Computed values

gaseous BH(NMe2)2, name: bis(dimethylamino)borane by ωB97M-V//ωB97X-D3(BJ) → N 2p contribution to the orbital from which the electron is removed in vertical ionisation 77 %, H 1s contribution to the orbital from which the electron is removed in vertical ionisation 19 %, hole-orbital RMS radius (vertical ionisation) 2.0 Å
gaseous HiPr-amd, name: N,N'-diisopropylacetamidine by ωB97M-V//ωB97X-D3(BJ) → N 2p contribution to the orbital from which the electron is removed in vertical ionisation 80 %, C 2p contribution to the orbital from which the electron is removed in vertical ionisation 14 %, hole-orbital RMS radius (vertical ionisation) 1.9 Å
gaseous Mg(NH2)(NEtMe), name: amido(ethylmethylamido)magnesium by ωB97M-V//ωB97X-D3(BJ) → N 2p contribution to the orbital from which the electron is removed in vertical ionisation 77 %, H 1s contribution to the orbital from which the electron is removed in vertical ionisation 19 %, hole-orbital RMS radius (vertical ionisation) 1.5 Å
gaseous WF5(NCO), name: pentafluoro(isocyanato)tungsten by ωB97M-V//ωB97X-D3(BJ) → N 2p contribution to the orbital from which the electron is removed in vertical ionisation 55 %, O 2p contribution to the orbital from which the electron is removed in vertical ionisation 31 %, F 2p contribution to the orbital from which the electron is removed in vertical ionisation 9 %, hole-orbital RMS radius (vertical ionisation) 1.7 Å
gaseous Nb(NMe2)5, name: pentakis(dimethylamido)niobium by ωB97M-V//ωB97X-D3(BJ) → N 2p contribution to the orbital from which the electron is removed in vertical ionisation 76 %, H 1s contribution to the orbital from which the electron is removed in vertical ionisation 16 %, hole-orbital RMS radius (vertical ionisation) 2.2 Å
gaseous HfCl3(Me-amd), name: trichloro(N,N'-dimethylacetamidinato)hafnium by ωB97M-V//ωB97X-D3(BJ) → N 2p contribution to the orbital from which the electron is removed in vertical ionisation 82 %, H 1s contribution to the orbital from which the electron is removed in vertical ionisation 10 %, hole-orbital RMS radius (vertical ionisation) 1.9 Å
gaseous Mg(NH2)(OtBu), name: amido(tert-butoxo)magnesium by ωB97M-V//ωB97X-D3(BJ) → N 2p contribution to the orbital from which the electron is removed in vertical ionisation 89 %, O 2p contribution to the orbital from which the electron is removed in vertical ionisation 8 %, hole-orbital RMS radius (vertical ionisation) 1.7 Å
gaseous Pd(allyl)(NH2), name: (allyl)(amido)palladium by ωB97M-V//ωB97X-D3(BJ) → N 2p contribution to the orbital from which the electron is removed in vertical ionisation 71 %, C 2p contribution to the orbital from which the electron is removed in vertical ionisation 15 %, Pd 4d contribution to the orbital from which the electron is removed in vertical ionisation 10 %, hole-orbital RMS radius (vertical ionisation) 1.8 Å
gaseous SiF3(NMe2), name: (dimethylamino)trifluorosilane by ωB97M-V//ωB97X-D3(BJ) → N 2p contribution to the orbital from which the electron is removed in vertical ionisation 68 %, H 1s contribution to the orbital from which the electron is removed in vertical ionisation 18 %, C 2p contribution to the orbital from which the electron is removed in vertical ionisation 5 %, hole-orbital RMS radius (vertical ionisation) 1.5 Å
gaseous NHCl, name: chlorohydridonitrogen by ωB97M-V//ωB97X-D3(BJ) → N 2p contribution to the orbital from which the electron is removed in vertical ionisation 66 %, Cl 3p contribution to the orbital from which the electron is removed in vertical ionisation 33 %, hole-orbital RMS radius (vertical ionisation) 1.3 Å
gaseous GeMe3(Me-amd), name: (N,N'-dimethylacetamidinato)trimethylgermane by ωB97M-V//ωB97X-D3(BJ) → N 2p contribution to the orbital from which the electron is removed in vertical ionisation 82 %, H 1s contribution to the orbital from which the electron is removed in vertical ionisation 10 %, C 2p contribution to the orbital from which the electron is removed in vertical ionisation 6 %, hole-orbital RMS radius (vertical ionisation) 1.9 Å
gaseous BCl2(NEtMe), name: dichloro(ethylmethylamino)borane by ωB97M-V//ωB97X-D3(BJ) → N 2p contribution to the orbital from which the electron is removed in vertical ionisation 58 %, Cl 3p contribution to the orbital from which the electron is removed in vertical ionisation 15 %, H 1s contribution to the orbital from which the electron is removed in vertical ionisation 11 %, C 2p contribution to the orbital from which the electron is removed in vertical ionisation 10 %, B 2p contribution to the orbital from which the electron is removed in vertical ionisation 4 %, hole-orbital RMS radius (vertical ionisation) 1.8 Å
gaseous N2H4, name: hydrazine by ωB97M-V//ωB97X-D3(BJ) → N 2p contribution to the orbital from which the electron is removed in vertical ionisation 88 %, H 1s contribution to the orbital from which the electron is removed in vertical ionisation 6 %, N 2s contribution to the orbital from which the electron is removed in vertical ionisation 6 %, hole-orbital RMS radius (vertical ionisation) 1.3 Å
gaseous ZrF3(NH2), name: amidotrifluorozirconium by ωB97M-V//ωB97X-D3(BJ) → N 2p contribution to the orbital from which the electron is removed in vertical ionisation 86 %, Zr 4d contribution to the orbital from which the electron is removed in vertical ionisation 8 %, hole-orbital RMS radius (vertical ionisation) 1.2 Å
gaseous ZrF2(NMe2)2, name: bis(dimethylamido)difluorozirconium by ωB97M-V//ωB97X-D3(BJ) → N 2p contribution to the orbital from which the electron is removed in vertical ionisation 67 %, H 1s contribution to the orbital from which the electron is removed in vertical ionisation 17 %, Zr 4d contribution to the orbital from which the electron is removed in vertical ionisation 8 %, hole-orbital RMS radius (vertical ionisation) 1.5 Å
gaseous AsH2(NEt2), name: (diethylamino)arsine by ωB97M-V//ωB97X-D3(BJ) → N 2p contribution to the orbital from which the electron is removed in vertical ionisation 68 %, H 1s contribution to the orbital from which the electron is removed in vertical ionisation 16 %, C 2p contribution to the orbital from which the electron is removed in vertical ionisation 9 %, hole-orbital RMS radius (vertical ionisation) 1.6 Å
gaseous AlMe2(NH2), name: amidodimethylaluminium by ωB97M-V//ωB97X-D3(BJ) → N 2p contribution to the orbital from which the electron is removed in vertical ionisation 81 %, C 2p contribution to the orbital from which the electron is removed in vertical ionisation 9 %, Al 3p contribution to the orbital from which the electron is removed in vertical ionisation 7 %, hole-orbital RMS radius (vertical ionisation) 1.5 Å
gaseous InF(NH2)2, name: diamidofluoroindium by ωB97M-V//ωB97X-D3(BJ) → N 2p contribution to the orbital from which the electron is removed in vertical ionisation 92 %, hole-orbital RMS radius (vertical ionisation) 1.5 Å
gaseous N2H2, name: diazene by ωB97M-V//ωB97X-D3(BJ) → N 2p contribution to the orbital from which the electron is removed in vertical ionisation 74 %, N 2s contribution to the orbital from which the electron is removed in vertical ionisation 16 %, H 1s contribution to the orbital from which the electron is removed in vertical ionisation 6 %, hole-orbital RMS radius (vertical ionisation) 1.3 Å
gaseous Cu(NH2)2, name: diamidocopper by ωB97M-V//ωB97X-D3(BJ) (remark: spin-contaminated) → N 2p contribution to the orbital from which the electron is removed in vertical ionisation 86 %, Cu 3d contribution to the orbital from which the electron is removed in vertical ionisation 14 %, hole-orbital RMS radius (vertical ionisation) 1.2 Å
gaseous Sn(NH2)3, name: triamidotin by ωB97M-V//ωB97X-D3(BJ) → N 2p contribution to the orbital from which the electron is removed in vertical ionisation 44 %, Sn 5p contribution to the orbital from which the electron is removed in vertical ionisation 27 %, Sn 5s contribution to the orbital from which the electron is removed in vertical ionisation 23 %, hole-orbital RMS radius (vertical ionisation) 2.0 Å
gaseous NbF5(NH3), name: amminepentafluoroniobium by ωB97M-V//ωB97X-D3(BJ) → N 2p contribution to the orbital from which the electron is removed in vertical ionisation 53 %, F 2p contribution to the orbital from which the electron is removed in vertical ionisation 38 %, N 2s contribution to the orbital from which the electron is removed in vertical ionisation 4 %, hole-orbital RMS radius (vertical ionisation) 1.8 Å
gaseous InMe2(NH2), name: amidodimethylindium by ωB97M-V//ωB97X-D3(BJ) → N 2p contribution to the orbital from which the electron is removed in vertical ionisation 92 %, In 5p contribution to the orbital from which the electron is removed in vertical ionisation 6 %, hole-orbital RMS radius (vertical ionisation) 1.2 Å
gaseous SiCl2(NH2)2, name: diaminodichlorosilane by ωB97M-V//ωB97X-D3(BJ) → N 2p contribution to the orbital from which the electron is removed in vertical ionisation 71 %, Cl 3p contribution to the orbital from which the electron is removed in vertical ionisation 26 %, hole-orbital RMS radius (vertical ionisation) 2.0 Å
gaseous HfCl2(NH2)2, name: diamidodichlorohafnium by ωB97M-V//ωB97X-D3(BJ) → N 2p contribution to the orbital from which the electron is removed in vertical ionisation 80 %, Cl 3p contribution to the orbital from which the electron is removed in vertical ionisation 12 %, Hf 5d contribution to the orbital from which the electron is removed in vertical ionisation 6 %, hole-orbital RMS radius (vertical ionisation) 1.6 Å
gaseous NtBu, name: tert-butylnitrene by ωB97M-V//ωB97X-D3(BJ) → N 2p contribution to the orbital from which the electron is removed in vertical ionisation 72 %, C 2p contribution to the orbital from which the electron is removed in vertical ionisation 22 %, hole-orbital RMS radius (vertical ionisation) 1.4 Å
gaseous Si(NMe2)2, name: bis(dimethylamido)silicon by ωB97M-V//ωB97X-D3(BJ) → N 2p contribution to the orbital from which the electron is removed in vertical ionisation 46 %, Si 3s contribution to the orbital from which the electron is removed in vertical ionisation 18 %, Si 3p contribution to the orbital from which the electron is removed in vertical ionisation 17 %, H 1s contribution to the orbital from which the electron is removed in vertical ionisation 10 %, C 2p contribution to the orbital from which the electron is removed in vertical ionisation 4 %, hole-orbital RMS radius (vertical ionisation) 2.0 Å
gaseous Cu(NHMe), name: (methylamido)copper by ωB97M-V//ωB97X-D3(BJ) → N 2p contribution to the orbital from which the electron is removed in vertical ionisation 72 %, H 1s contribution to the orbital from which the electron is removed in vertical ionisation 9 %, Cu 3d contribution to the orbital from which the electron is removed in vertical ionisation 8 %, Cu 4s contribution to the orbital from which the electron is removed in vertical ionisation 6 %, hole-orbital RMS radius (vertical ionisation) 1.5 Å
gaseous TaF5(NH3), name: amminepentafluorotantalum by ωB97M-V//ωB97X-D3(BJ) → N 2p contribution to the orbital from which the electron is removed in vertical ionisation 47 %, F 2p contribution to the orbital from which the electron is removed in vertical ionisation 44 %, hole-orbital RMS radius (vertical ionisation) 1.9 Å
gaseous GeF3(NH2), name: aminotrifluorogermane by ωB97M-V//ωB97X-D3(BJ) → N 2p contribution to the orbital from which the electron is removed in vertical ionisation 88 %, F 2p contribution to the orbital from which the electron is removed in vertical ionisation 5 %, hole-orbital RMS radius (vertical ionisation) 1.2 Å
gaseous ZrCl3(NHtBu), name: (tert-butylamido)trichlorozirconium by ωB97M-V//ωB97X-D3(BJ) → N 2p contribution to the orbital from which the electron is removed in vertical ionisation 66 %, C 2p contribution to the orbital from which the electron is removed in vertical ionisation 12 %, Zr 4d contribution to the orbital from which the electron is removed in vertical ionisation 9 %, Cl 3p contribution to the orbital from which the electron is removed in vertical ionisation 8 %, hole-orbital RMS radius (vertical ionisation) 1.8 Å
gaseous Sn(NH2)2, name: diamidotin by ωB97M-V//ωB97X-D3(BJ) → N 2p contribution to the orbital from which the electron is removed in vertical ionisation 99 %, hole-orbital RMS radius (vertical ionisation) 1.8 Å